| formula | space group | functional | bulk modulus [GPa] |
|---|---|---|---|
| Sn5Te6 | R-3m | r2SCAN+rVV10 | 36 |
| manganese(II) metaphosphate | C2/c | r2SCAN+U | 57 |